Computed values

crystal, space group, system, method, result
MgCd2ZnTe4, I-4, holes, HSE06 + SOC, Seebeck coefficient at 900 K (doping 1e+18 per cm³) 636 μV/K; Seebeck coefficient at 900 K (doping 1e+19 per cm³) 438 μV/K; Seebeck coefficient at 900 K (doping 1e+20 per cm³) 247 μV/K; Seebeck coefficient at 900 K (doping 1e+21 per cm³) 98 μV/K
strontium germanate, P2₁2₁2₁, T = 300 K, r2SCAN meta-GGA, frequency below which heat is carried in 100 nm grains (50%) 58 cm-1; frequency below which heat is carried in 100 nm grains (90%) 385 cm-1
Zr2RuPtSb2, I-42d, at 600 K, r2SCAN meta-GGA, median free path (heat carriers) 34 nm; median speed (heat carriers) 2.5 km/s; median lifetime (heat carriers) 13 ps
KH₃F₄, R3̄c, -, HSE06 hybrid DFT, electronic permittivity 1.75; refractive index 1.32; birefringence 0.048; reflectance below the gap 0.019; electronic polarisability 4.37 Å³ per formula unit